Simulation summary

TASK predicts that C_O-H complex near the a-HfO₂/a-InGa₃Zn₂O₈ interface (z = 1.9 Å into amorphous InGa₃Zn₂O₈, with z = 0 at interface 1) (remark: one site in one model; one charge is only metastable; the glass itself may hold the carrier; the passivant doesn't stay bonded at the defect; includes a wider rearrangement of the stack; its depth differs with its charge; the same calculation in HSE06 missed its lab check) has a transition level above valence band of amorphous InGa3Zn2O8 (+5/+4) of 2.92 eV.
DFT-HSE06 predicts that N on O's site near the interface of amorphous Al2O3 on amorphous InGa3Zn2O8 (6.3 Å into the amorphous InGa3Zn2O8 from interface 1) (remark: one site in one model; one charge is only metastable; includes a wider rearrangement of the stack; an unsure charge correction; its depth differs with its charge; this method missed its lab check) has a transition level above valence band of amorphous InGa3Zn2O8 (+3/+2) of 4.25 eV.